{"formula": "Pb5S3Se2", "sg": "Immm", "case": "(010) surface, 6.1 Å film", "xc": "r2SCAN meta-GGA", "ionization energy [eV]": 4.6}
{"formula": "tetragonal SnPb4S4Se", "sg": "I4mm", "case": "(1 0 0) face, 8.5 Å film", "xc": "r²SCAN+rVV10", "ionization energy [eV]": 4.8}
{"formula": "HfO2", "case": "(001)-oriented film, about 8 Å thick, with Ta for the outermost Hf", "xc": "DFT-LDA", "ionization energy [eV]": 3.6}
{"formula": "2H-CdI2", "sg": "P-3m1", "case": "sheet, 4 layers", "xc": "PBEsol+D3(BJ)", "ionization energy [eV]": 6.1}
{"formula": "trigonal HfSiC2", "sg": "P3m1", "case": "(11-20) face, 6.6 Å film", "xc": "DFT (PBEsol)", "ionization energy [eV]": 4.1}
{"formula": "monoclinic Ga2Se3", "case": "(0 1 0) face, 6.0 Å film", "xc": "r²SCAN+D3(BJ)", "ionization energy [eV]": 5.9}
{"formula": "orthorhombic Hg2GeO4", "sg": "Fddd", "case": "nanosheet, 1 layer", "xc": "PBE+D3(BJ)", "ionization energy [eV]": 6.8}
{"formula": "orthorhombic Ga2PSb", "sg": "Pmn2_1", "case": "(1 0 0) face, 4.1 Å film", "xc": "PBE+D3(BJ)", "ionization energy [eV]": 5.4}
{"formula": "BaHCl", "case": "(100)-oriented film, about 9 Å thick, with Sr for the outermost Ba", "xc": "PBE+D3", "ionization energy [eV]": 5.6}
{"formula": "alpha-HAlO2", "case": "(0 1 0) face, 7.1 Å film", "xc": "PBE+D3", "ionization energy [eV]": 6.5}
{"formula": "trigonal Cd2MgSeTe2", "sg": "P3m1", "case": "(11-20) face, 8.9 Å film", "xc": "r2SCAN meta-GGA", "ionization energy [eV]": 5.8}
{"formula": "delta-GaSe", "sg": "P63mc", "case": "sheet, 4 layers", "xc": "r²SCAN+D3(BJ)", "ionization energy [eV]": 5.5, "expt.": "GaSe (phase not stated): ionisation energy 5.4 eV"}